Calculated properties

orthorhombic IrTi (#65) ((001) biaxial strain, ε = +1.5%) was studied in GAM, where its lowest ω_opt(Γ) (< 0 if imaginary) equals 89.07 cm⁻¹.
monoclinic Br2Hf2HgI2 (#12) (in the Ti2HgI2Br2 lattice) was studied in r2SCAN meta-GGA, where its lowest ω_opt(Γ) (< 0 if imaginary) equals 16.10 cm⁻¹.
Within r2SCAN meta-GGA, MgCdPt2In2 (P-4m2) (+2% biaxial strain in the (001) plane) is found to have a lowest ω_opt(Γ) (< 0 if imaginary) of 71.49 cm⁻¹.
Sc2InAlN4 (P3m1) was studied in DFT (PBEsol), where its lowest ω_opt(Γ) (< 0 if imaginary) equals 83.36 cm⁻¹, its mean clamped-ion dielectric constant equals 6.438 and its polarization-averaged long-wavelength refractive index equals 2.537.
monoclinic ordered Ga0.25Sc0.25Al0.5N (#8) was studied in r2SCAN meta-GGA, where its lowest ω_opt(Γ) (< 0 if imaginary) equals 169.6 cm⁻¹, its mean clamped-ion dielectric constant equals 6.475 and its polarization-averaged long-wavelength refractive index equals 2.545.
Within r2SCAN+D3(BJ), ZnV2O6 (Amm2) (at 4 GPa) is found to have a lowest ω_opt(Γ) (< 0 if imaginary) of -63.11 cm⁻¹, a mean clamped-ion dielectric constant of 3.929 and a polarization-averaged long-wavelength refractive index of 1.982.
Within r2SCAN meta-GGA, hexagonal KS (dipotassium disulfide) (#194) is found to have a lowest ω_opt(Γ) (< 0 if imaginary) of 59.06 cm⁻¹.
Ca2CuO3 (Immm) (+1% uniaxial strain along [001]) was studied in DFT (PBEsol), where its lowest ω_opt(Γ) (< 0 if imaginary) equals 161.2 cm⁻¹.
Within PET-OMAD-S (machine-learned potential), rocksalt yttrium(III) nitride (#225) ((001) plane strained biaxially by +1.5%, remaining dimensions unchanged) is found to have a lowest ω_opt(Γ) (< 0 if imaginary) of 189.4 cm⁻¹.
MgCu2SiSeTe3 (Cm) (+2.25% biaxial strain in the (001) plane) was studied in HISS, where its lowest ω_opt(Γ) (< 0 if imaginary) equals 56.17 cm⁻¹.
tetragonal AgCa3In2 (#123) was studied in MACE-MPA-0 (machine-learned potential), where its lowest ω_opt(Γ) (< 0 if imaginary) equals 52.25 cm⁻¹.
monoclinic Cd2Cs2SnTe4 (#12) (uniaxial strain ε = -1% along [100]) was studied in r2SCAN meta-GGA, where its lowest ω_opt(Γ) (< 0 if imaginary) equals 19.64 cm⁻¹, its mean clamped-ion dielectric constant equals 7.071 and its polarization-averaged long-wavelength refractive index equals 2.659.